r²SCAN+rVV10 gives Bi$_2$Ca$_3$Sb [#193] (remark: metallic, and in good metals electrons carry most of the heat) a bulk over shear modulus of 2.00, a longitudinal sound speed of 3.46 km/s, a transverse sound speed of 1.90 km/s, a mean sound speed of 2.11 km/s, a Debye temperature of 195 K and a minimum lattice thermal conductivity of 0.39 W/(m K).

DFT-r2SCAN predicts that Ca$_2$GaGe$_3$Pt$_2$ [#8] (remark: metallic, and in good metals electrons carry most of the heat) has a bulk over shear modulus of 1.94, a longitudinal sound speed of 3.70 km/s, a transverse sound speed of 2.05 km/s, a mean sound speed of 2.28 km/s, a Debye temperature of 254 K and a minimum lattice thermal conductivity of 0.61 W/(m K).

r²SCAN+rVV10 predicts that AlKTe$_2$ [#140] has a bulk over shear modulus of 1.48, a longitudinal sound speed of 3.27 km/s, a transverse sound speed of 1.95 km/s, a mean sound speed of 2.16 km/s, a Debye temperature of 203 K and a minimum lattice thermal conductivity of 0.40 W/(m K).

DFT-r2SCAN predicts that CaLaMgZn [#99] (remark: metallic, and in good metals electrons carry most of the heat) has a bulk over shear modulus of 2.15, a longitudinal sound speed of 3.72 km/s, a transverse sound speed of 1.99 km/s, a mean sound speed of 2.23 km/s, a Debye temperature of 217 K and a minimum lattice thermal conductivity of 0.46 W/(m K).